Computed values

Bi2OSF2 [Pmc21] by SevenNet-0+D3(BJ) (machine-learned potential) => formation energy -1.58 eV/atom
Ir<sub>3</sub>CoSb<sub>4</sub>P<sub>4</sub> [P1] by HSE06 => formation energy -0.62 eV/atom
Hg<sub>3</sub>Se<sub>2</sub>Te [P31m] by r2SCAN (remark: doubtful) => formation energy -0.21 eV/atom
B1 thorium monocarbide by HSE06 (remark: doubtful: it includes the strain energy of another functional's geometry) => formation energy -0.40 eV/atom; vs lab value: formation enthalpy -29.6 kcal/mol (single crystal, 298 K)